Calculated properties

At the transition-state theory on ωB97M-V//PBE0-D3(BJ) level, the gas-phase reaction ZnH(tBu) → ZnH2 + Me2C=CH2 (remark: not checked against measurements) shows a log10 of the first-order rate coefficient at the high-pressure limit, in s⁻¹, at 200 °C of -7.3, a log10 of the first-order rate coefficient at the high-pressure limit, in s⁻¹, at 300 °C of -3.7 and a log10 of the first-order rate coefficient at the high-pressure limit, in s⁻¹, at 400 °C of -1.1.
At the transition-state theory on r2SCAN-D4//PBE0-D3(BJ) level, the gas-phase reaction Ag(NEt2) → Ag(NHEt) + C2H4 (remark: not checked against measurements; the program warned about an electronic state) shows a log10 of the first-order rate coefficient at the high-pressure limit, in s⁻¹, at 200 °C of -7.7, a log10 of the first-order rate coefficient at the high-pressure limit, in s⁻¹, at 300 °C of -4.0 and a log10 of the first-order rate coefficient at the high-pressure limit, in s⁻¹, at 400 °C of -1.3.
According to transition-state theory on CCSD(T)//PBE0-D3(BJ), the gas-phase reaction P(OiPr)3 → P(OH)(OiPr)2 + propene (remark: not checked against measurements) has a log10 of the first-order rate coefficient at the high-pressure limit, in s⁻¹, at 200 °C of -13.4, a log10 of the first-order rate coefficient at the high-pressure limit, in s⁻¹, at 300 °C of -8.6 and a log10 of the first-order rate coefficient at the high-pressure limit, in s⁻¹, at 400 °C of -5.3.
At the transition-state theory on r2SCAN-D4//PBE0-D3(BJ) level, the gas-phase reaction TaCl4(NEt2) → TaHCl4 + EtN=CHMe (remark: not checked against measurements; the saddle lies below the separated products) shows a log10 of the first-order rate coefficient at the high-pressure limit, in s⁻¹, at 200 °C of -6.4, a log10 of the first-order rate coefficient at the high-pressure limit, in s⁻¹, at 300 °C of -3.0 and a log10 of the first-order rate coefficient at the high-pressure limit, in s⁻¹, at 400 °C of -0.5.
At the transition-state theory on ωB97M(2)//ωB97M-V level, the gas-phase reaction B(nPr)3 → BH(nPr)2 + propene (remark: not checked against measurements; the saddle lies below the separated products) shows a log10 of the first-order rate coefficient at the high-pressure limit, in s⁻¹, at 200 °C of -1.0, a log10 of the first-order rate coefficient at the high-pressure limit, in s⁻¹, at 300 °C of 1.4 and a log10 of the first-order rate coefficient at the high-pressure limit, in s⁻¹, at 400 °C of 3.1.
At the transition-state theory on r2SCAN-D4//PBE0-D3(BJ) level, the gas-phase reaction SnH3(hmds) → SnH2 + SiMe3(NHSiMe3) (hmds: bis(trimethylsilyl)amido) (remark: not checked against measurements) shows a log10 of the first-order rate coefficient at the high-pressure limit, in s⁻¹, at 200 °C of -6.5, a log10 of the first-order rate coefficient at the high-pressure limit, in s⁻¹, at 300 °C of -3.1 and a log10 of the first-order rate coefficient at the high-pressure limit, in s⁻¹, at 400 °C of -0.6.
At the transition-state theory on PBE0-D3(BJ) level, the gas-phase reaction SiHMe3 → SiMe2 + CH4 (remark: not checked against measurements) shows a log10 of the first-order rate coefficient at the high-pressure limit, in s⁻¹, at 200 °C of -20.0, a log10 of the first-order rate coefficient at the high-pressure limit, in s⁻¹, at 300 °C of -14.1 and a log10 of the first-order rate coefficient at the high-pressure limit, in s⁻¹, at 400 °C of -9.9.
According to transition-state theory on PBE0-D3(BJ), the gas-phase reaction ZnHI → Zn + HI (remark: not checked against measurements) has a log10 of the first-order rate coefficient at the high-pressure limit, in s⁻¹, at 200 °C of -13.1, a log10 of the first-order rate coefficient at the high-pressure limit, in s⁻¹, at 300 °C of -8.3 and a log10 of the first-order rate coefficient at the high-pressure limit, in s⁻¹, at 400 °C of -5.0.
At the transition-state theory on r2SCAN-D4//PBE0-D3(BJ) level, the gas-phase reaction GeCl3(NiPr2) → GeHCl3 + iPrN=CMe2 (remark: not checked against measurements) shows a log10 of the first-order rate coefficient at the high-pressure limit, in s⁻¹, at 200 °C of -13.6, a log10 of the first-order rate coefficient at the high-pressure limit, in s⁻¹, at 300 °C of -8.9 and a log10 of the first-order rate coefficient at the high-pressure limit, in s⁻¹, at 400 °C of -5.6.
At the transition-state theory on CCSD(T)//PBE0-D3(BJ) level, the gas-phase reaction Si(NiPr2)(OMe)3 → SiH(OMe)3 + iPrN=CMe2 (remark: not checked against measurements) shows a log10 of the first-order rate coefficient at the high-pressure limit, in s⁻¹, at 200 °C of -20.1, a log10 of the first-order rate coefficient at the high-pressure limit, in s⁻¹, at 300 °C of -14.4 and a log10 of the first-order rate coefficient at the high-pressure limit, in s⁻¹, at 400 °C of -10.3.
At the transition-state theory on ωB97M(2)//PBE0-D3(BJ) level, the gas-phase reaction AlH2(OSiMe3) → AlH + SiMe3(OH) (remark: not checked against measurements) shows a log10 of the first-order rate coefficient at the high-pressure limit, in s⁻¹, at 200 °C of -22.2, a log10 of the first-order rate coefficient at the high-pressure limit, in s⁻¹, at 300 °C of -16.0 and a log10 of the first-order rate coefficient at the high-pressure limit, in s⁻¹, at 400 °C of -11.7.
According to transition-state theory on CCSD(T)//PBE0-D3(BJ), the gas-phase reaction ZnH(NiPr2) → ZnH(NHiPr) + propene (remark: not checked against measurements) has a log10 of the first-order rate coefficient at the high-pressure limit, in s⁻¹, at 200 °C of -15.8, a log10 of the first-order rate coefficient at the high-pressure limit, in s⁻¹, at 300 °C of -10.7 and a log10 of the first-order rate coefficient at the high-pressure limit, in s⁻¹, at 400 °C of -7.1.
According to transition-state theory on ωB97M(2)//PBE0-D3(BJ), the gas-phase reaction AlH2(NiPr2) → AlH3 + iPrN=CMe2 (remark: not checked against measurements; the saddle lies below the separated products) has a log10 of the first-order rate coefficient at the high-pressure limit, in s⁻¹, at 200 °C of -1.5, a log10 of the first-order rate coefficient at the high-pressure limit, in s⁻¹, at 300 °C of 1.1 and a log10 of the first-order rate coefficient at the high-pressure limit, in s⁻¹, at 400 °C of 2.9.
At the transition-state theory on ωB97M(2)//PBE0-D3(BJ) level, the gas-phase reaction TeH(nPr) → Te + C3H8 (remark: not checked against measurements; the products need a change of spin) shows a log10 of the first-order rate coefficient at the high-pressure limit, in s⁻¹, at 200 °C of -4.8, a log10 of the first-order rate coefficient at the high-pressure limit, in s⁻¹, at 300 °C of -1.6 and a log10 of the first-order rate coefficient at the high-pressure limit, in s⁻¹, at 400 °C of 0.6.
At the transition-state theory on CCSD(T)//PBE0-D3(BJ) level, the gas-phase reaction Ta(OMe)5 → TaH(OMe)4 + HCHO (remark: not checked against measurements; the saddle lies below the separated products) shows a log10 of the first-order rate coefficient at the high-pressure limit, in s⁻¹, at 200 °C of -9.4, a log10 of the first-order rate coefficient at the high-pressure limit, in s⁻¹, at 300 °C of -5.4 and a log10 of the first-order rate coefficient at the high-pressure limit, in s⁻¹, at 400 °C of -2.6.
At the transition-state theory on CCSD(T)//PBE0-D3(BJ) level, the gas-phase reaction SeH(OMe) → Se + MeOH (remark: not checked against measurements; the products need a change of spin) shows a log10 of the first-order rate coefficient at the high-pressure limit, in s⁻¹, at 200 °C of -5.3, a log10 of the first-order rate coefficient at the high-pressure limit, in s⁻¹, at 300 °C of -2.1 and a log10 of the first-order rate coefficient at the high-pressure limit, in s⁻¹, at 400 °C of 0.2.